Calculated properties

r2SCAN ΔSCF on r2SCAN+rVV10 geometries run on HfO2(-111) (monoclinic, hydroxylated, 2.3 terminal OH nm⁻² + 2.3 bridging OH nm⁻²), C atom (in C5H5Co; bonded to H, 2 C and Co; one of 5 alike) of the adsorbed product of the step O-H* + CoCp2 → O-Co(C5H5)* + CpH, adsorbate coverage of 0.76 per nm² (remark: not checked against measurements; the product may have lower forms; less sure, as electrons probably drifted into a level that the hole pulls down; functionals disagree widely) finished: C 1s chemical shift referenced to the carbon atom bonded to 4 H in the free CH4 molecule = -1.54 eV, final-state term of ΔBE(C 1s) vs. gas-phase CH4 (reference C bonded to 4 H) = -2.77 eV
r2SCAN ΔSCF on r2SCAN+rVV10 geometries run on trimethylsilylated α-cristobalite SiO2(101) (2.4 OSiMe3/nm², 2.4 OH/nm²), C atom (in a molecule with no bond to the surface; bonded to 3 H and N; C-N 1.45 Å; one of 7 alike) of intact adsorbed Sn(NMe2)4, adsorbate coverage of 0.61 per nm² (remark: not checked against measurements; one of several forms of this termination; at best metastable, as a reacted form is lower) finished: C 1s BE shift vs. C bonded to 3 H and N in Sn(NMe2)4(g) = -0.50 eV, initial-state contribution to the C 1s core-level shift relative to C bonded to 3 H and N in gas-phase Sn(NMe2)4 = 0.21 eV, ΔEFS(C 1s) relative to C bonded to 3 H and N in gaseous Sn(NMe2)4 = -0.71 eV